First-principles data

1. amorphous InGaO_x (In/Ga = 1/1), Ga atom (bonded to 4 O at 1.85 to 1.89 Å), defect-free, quenched sample 3: HSE06 on r2SCAN geometries (remark: such values missed their lab check; a learned potential made the glass) ⁷¹Ga NMR quadrupolar coupling parameter C_Q 10.1 MHz
2. SiO₂ (amorphous, 4.1 surface OH per nm²), C atom (in C7H20NSi, which has no bond to the surface; bonded to 3 H and Si; one of 3 alike) of reacted SiMe3(NEt2) (turned into C7H20NSi (with H from the slab, with no bond to the surface)), coverage 0.69 per nm²: r2SCAN on r2SCAN+rVV10 geometries (remark: one small patch, and a learned potential made the glass; the surface is metastable, as it has a lower form; other products may be lower) ground-state partial charge on C from Bader analysis -0.70 e, Bader charge on C in the core-hole state, including the charge of the hole -1.41 e, Bader electrons gained by the adsorbate upon core-hole creation (overestimates the charge transfer) 0.05, initial-state C 1s CLS range over like atoms (max − min) 0.36 eV
3. amorphous AlF3, reaction Al* + 3 F* + 3 HCl(g) → Al vacancy + AlCl3(g) + 3 HF(g) at a top Al atom (originally bonded to 5 F), 1.39 nm² cell: ωB97M-V//r2SCAN+rVV10 (remark: r2SCAN+rVV10 missed its lab check on which materials etch; one site of one small amorphous model) overall reaction energy, normalised to the number of atoms removed 4.86 eV
4. an isolated pair of neutral Li and Zn atoms, lowest electronic state found: scalar-relativistic r2SCAN highest occupied orbital eigenvalue ε_H at 0.07 Å -5.98 eV, highest occupied orbital eigenvalue ε_H at 0.1 Å -5.92 eV, highest occupied orbital eigenvalue ε_H at 0.125 Å -5.86 eV, highest occupied orbital eigenvalue ε_H at 0.15 Å -5.79 eV, highest occupied orbital eigenvalue ε_H at 0.2 Å -5.63 eV, highest occupied orbital eigenvalue ε_H at 0.25 Å -5.52 eV
5. electron-induced fragmentation of a free Sn(SH) molecule into a singly charged tin cation, neutral SH and 2 outgoing electrons: CCSD(T)//ωB97X-D3(BJ) (remark: not checked against measurements) thermodynamic energy threshold E_thr at 0 K 10.07 eV
6. the gas-phase abstraction MoOCl4 + CH3 → MoOCl3 + CH3Cl: ωB97M-V//ωB97X-D3(BJ) (remark: this method missed its lab check on activation energies) Δ‡H at 298 K (doublet PES, referenced to separated reactants) -3.4 kJ mol⁻¹
7. beta-silicon nitride, Ir_Si defect: hybrid DFT (HSE06) (remark: spin-orbit coupling matters here, and is left out; less sure for a partly filled d or f shell; the host's gap may be too narrow) charge-state transition level (+1/0) referenced to the VBM 1.62 eV, charge-state transition level (+1/0) under the CBM 4.15 eV, charge-state transition level (0/-1) referenced to the VBM 2.75 eV, charge-state transition level (0/-1) under the CBM 3.02 eV, charge-state transition level (-1/-3) referenced to the VBM 3.96 eV, charge-state transition level (-1/-3) under the CBM 1.81 eV
8. Si(100)-(2×1) surface with every surface dimer terminated by one Cl per atom, etch step (*Si)SiCl3 → *SiCl + SiCl2(g) (SiCl2 leaving; once the site has reacted with 2 HCl), 1.18 nm² cell: ωB97M-V//r2SCAN+rVV10 with a CCSD(T) cluster correction (remark: r2SCAN+rVV10 missed its lab check on desorption; includes the strain of a crowded layer) ΔE_r for forming the separated products 1.37 eV, energy to desorb the gaseous product 0.38 eV
9. wurtzite GaN with 4.17% B on the cation sublattice, (0001) film at +1% biaxial strain, one quasi-random Ga46B2N48 cell, lowest unconstrained path found for polarization reversal in 48 formula units: DFT (r2SCAN) (remark: not checked against measurements) ferroelectric switching barrier 104.8 meV per formula unit
10. clean (100) surface of TiN, diethyl disulfide adsorbed, 1.16 nm² cell: transition-state theory on r2SCAN+rVV10 (remark: not checked against measurements) Arrhenius activation energy E_a,des for desorption of the intact molecule, T = 250 °C 0.99 eV, log10 of the prefactor of molecular desorption in s⁻¹ at 250 °C 17.3, log10 k_des (k_des in s⁻¹) for desorption of the intact molecule at 150 °C 5.4, log10 k_des (k_des in s⁻¹) for desorption of the intact molecule at 250 °C 7.7, log10 k_des (k_des in s⁻¹) for desorption of the intact molecule at 350 °C 9.2, log10 k_des (k_des in s⁻¹) for desorption of the intact molecule at 450 °C 10.3
11. low-density amorphous InGaZnO₄ (5.53 g/cm³), Zn atom (bonded to 4 O at 1.93 to 2.09 Å), defect-free, quenched sample 5: HSE06 on r2SCAN geometries (remark: such values missed their lab check; a learned potential made the glass) ⁶⁷Zn quadrupolar coupling constant C_Q 18.2 MHz
12. cubic nickel [Fm-3m, cubic], in shear on (001) along [100], other stresses relaxed: DFT (r2SCAN) true shear stress at a shear strain of 17.5% 7.33 GPa
13. reaction Al(C2H5)2(EtCp)* → Al(C2H5)(EtCp)* + C2H5* on Al/Ni-terminated NiAl(110): optB88-vdW//rev-vdW-DF2 (remark: the same calculation in rev-vdW-DF2 missed its lab check; the path may not begin at the reactant's pose) E_TS relative to the gas-phase reactant -1.28 eV
14. fluorinated alpha-Al₂O₃(0001), 10.2 F/nm², reaction Al(Me2amd)* + F* + H(Me2amd)(g) → Al(Me2amd)2* + HF(g) (Me2amd = N,N'-dimethylacetamidinate) at a top Al atom (originally bonded to 3 F and 3 O), in a rebuilt form of the surface, 1.37 nm² cell: RPBE//r2SCAN+rVV10 (remark: not checked against measurements; the starting site has a lower form; the surface has many rebuilt forms, and lower ones may exist) reaction energy of the ligand's uptake 1.09 eV
15. electron-induced heterolytic cleavage MnO₂F → MnOF⁺ + O⁻ in the gas phase: PBE0-D3(BJ)//ωB97X-D3(BJ) (remark: not checked against measurements; a ground state's spin is unsure) thermodynamic energy threshold E_thr at 0 K 12.30 eV
16. reaction Ti(N(CH3)2)2(C2H5)Cl* + H* → Ti(N(CH3)2)2Cl* + C2H6* on Al-terminated γ-TiAl(110): rev-vdW-DF2 transition-state Ti–C bond length for the bond being broken 2.30 Å, C-H separation at the saddle point for the nascent bond 1.58 Å, imaginary frequency of the transition state (magnitude, rigid slab) 975 cm⁻¹, net adsorbate charge at the transition state from Bader analysis -1.56 e, zero-point energy contribution to the forward activation barrier -0.05 eV
17. gas-phase DEA reaction AlI₂ + e⁻ → AlI⁻ + I: CCSD(T)//ωB97X-D3(BJ) (remark: not checked against measurements) thermodynamic energy threshold E_thr at 0 K 1.10 eV
18. amorphous InGaO_x (In/Ga = 2/1), In atom (neighbours O at 2.02, 2.08, 2.09, 2.11 and 2.20 Å; nearest metal In at 3.08 Å; 5.28 Å from the defect) at an O vacancy (charge +1; the missing O was bonded to 2 In and 2 Ga; nearest metals Ga at 1.8 Å, In at 2.5 Å, Ga at 2.6 Å, In at 2.8 Å and Ga at 3.4 Å): HSE06 on r2SCAN geometries (remark: not checked against measurements; a learned potential made the glass; it may ionize in a larger cell; this method's Ga and In couplings were 30 to 70% too small in two measured radicals; the isotropic part lacks core polarization; this form is never the stable one in HSE06) a_iso(¹¹⁵In) 123 MHz, A_min(¹¹⁵In) (hyperfine principal value of smallest magnitude) 118 MHz, intermediate-magnitude principal value of the ¹¹⁵In hyperfine tensor 118 MHz, largest-magnitude principal value of the ¹¹⁵In hyperfine tensor 132 MHz
19. the gas-phase reaction InCl2(NEtMe) → InCl(NEtMe) + Cl: a collision-limit estimate on CCSD(T)//PBE0-D3(BJ) (remark: not checked against measurements) log10 of an upper bound on the high-pressure rate constant in s⁻¹ at 200 °C -21.3, log10 of an upper bound on the high-pressure rate constant in s⁻¹ at 300 °C -14.5, log10 of an upper bound on the high-pressure rate constant in s⁻¹ at 400 °C -9.7
20. pristine NiSi(010) in the Pnma setting with b as the smallest lattice parameter, Mo atom (bonded to 6 F) of intact adsorbed MoF6, coverage 0.89 per nm²: r2SCAN ΔSCF on r2SCAN+rVV10 geometries (remark: its lab check passed, but had no case like this; the thin slab distorts; the surface is metastable, as it has a lower form; partly dissociated, with a bond stretched by over 18%; its calibration, in a metal, may not carry over; at best metastable, as a reacted form is lower; about the mean of a spin-split line; less sure for a transition metal in a compound) Fermi-referenced Mo 3d5/2 XPS binding energy calibrated to a single measured peak 229.62 eV
21. amorphous 2:1:2 indium-gallium-zinc oxide, O atom (bonded to 1 Ga and 2 Zn at 1.82 to 1.96 Å), defect-free, quenched sample 2: HSE06 on r2SCAN geometries (remark: such values missed their lab check; a learned potential made the glass) electric quadrupole coupling constant C_Q of the O-17 nucleus -3.84 MHz
22. bulk MgO [Fm-3m], etch reaction MgO(s) + 2 HCl(g) + 2 NH3(g) → MgCl2(NH3)2(g) + H2O(g): r2SCAN+rVV10 overall reaction energy, normalised to the number of atoms removed -0.94 eV
23. the Σ39 (111) twist grain boundary in fcc Cu: DFT (r2SCAN) shortest copper-copper distance 2.34 Å
24. intermediate in the aqueous cleavage of the Si-Cl bond of SiCl3-Cl by F⁻, 3 further explicit waters, etchant at 1 mol/L, associative path; at this point: adduct: B3LYP-D4/C-PCM Si–Cl distance to the leaving group 2.114 Å, internuclear separation R(Si–F) of the new bond 1.689 Å, bond angle between the newly attached and departing groups 89 °